DFT results

trigonal TaSiC2 (space group P3m1, no. 156) by r²SCAN+rVV10 -> LSPR quality factor −ε′/ε″ (λ = 633 nm) 0.00, optical reflectance for 633 nm light 45 %
cubic Cs2LuCuBr6 (space group Fm-3m, no. 225) by DFT-HSE06 -> calculated bandgap energy 3.74 eV
tetragonal ZrIn3 (space group I4/mmm, no. 139) by r²SCAN, from the Fermi surface -> mean free-carrier plasma frequency ωpl 4.13 eV
LaBC (space group C2/m) by r²SCAN+rVV10 -> formation energy from the elements -0.46 eV per atom
orthorhombic LiBe2(BO3)F2 (space group Ccc2, no. 37) by r²SCAN+rVV10 -> formation energy from the elements -3.02 eV per atom
Sr2Tl3Pb3 (space group P-6m2) by DFT-PBEsol -> mean atomic volume 29.8 Å³ per atom
Hf3N2S (space group P-6m2), wavelength: 633, thickness: 10 by r²SCAN, for the best-conducting or the mean polarisation -> lowest plasmon energy (best-conducting or mean polarization) 3.36 eV
tetragonal Ta9O21(PO4) (space group P4/n, no. 85) by DFT-r2SCAN -> crystal density 7.32 g/cm3, energy relative to competing phases -10 meV/atom, energy of cohesion 7.22 eV per atom